DFT results

According to r²SCAN+rVV10, Se at the O position (SeO) (site 2 of 3) in Li₂CsH₃O₃ [P2₁/m] (1 in 12) has a substitution energy of 2.82 eV.
According to sX-LDA, a (111)-oriented surface of α′-InAg₃ (9.6 Å film) (remark: doubtful: the k-mesh, or the interpolation on it, may be too coarse) has a density of states within about 0.2 eV of the Fermi level of 0.398 states/eV per atom.
At the HSE06 level, Pb₂Ti₆O [P3̄m1] shows a density of states within about 0.4 eV of the Fermi level of 0.612 states/eV per atom.
According to r2SCAN, a (100)-oriented surface of NbRbAsO₅Cl [P4/nmm] (13.4 Å film) has an electron affinity of 4.18 eV.
According to HSE06, Ca at the Ba position (CaBa) in Sn₂BaGe₂ [I4/mmm] (1 in 5) has a density of states within about 0.4 eV of the Fermi level of 0.339 states/eV per atom.
According to LDA, BaIn4Ge2 [P42/mnm] has a density of states within about 0.4 eV of the Fermi level of 0.466 states/eV per atom.
According to OFR2, a neutral Cu interstitial (Cuᵢ) in AuRbC₂ [P4/mmm] (32-atom cell) (remark: doubtful) has a net spin moment of the cell of 0.304 μB and a largest spin moment on one atom of 0.011 μB.
According to PBEsol, PdFeNb₆ [Pm3̄] has a volume of 16.3 Å³ per atom.
According to HSE06, a (100)-oriented surface of Fe₂B [I4/mcm] (7.5 Å film) has a density of states within about 0.2 eV of the Fermi level of 0.266 states/eV per atom, a spin polarisation near the Fermi level of -8.73 % and a largest spin moment on one atom of 2.937 μB.
At the r2SCAN level, Cl at the O position (ClO) in tetragonal Rh₂CuO₄ (1 in 16) shows a density of states within about 0.4 eV of the Fermi level of 0.552 states/eV per atom, a spin polarisation near the Fermi level of -37.06 %, a net spin moment of the cell of 2.984 μB and a largest spin moment on one atom of 0.389 μB.
According to r²SCAN+rVV10, Cu at the Pd position (CuPd) in Ni₂PdCo [P6̄m2] (1 in 9) (remark: doubtful) has a net spin moment of the cell of 33.86 μB.
At the PBEsol level, a neutral Sn-on-In antisite defect (SnIn) (site 3 of 4) in Bi₂SnIn₉ [P4/mmm] (24-atom cell) shows a mean outward shift of the defect site's first shell of neighbours of -0.004 Å and a largest shift of a host atom of 0.068 Å.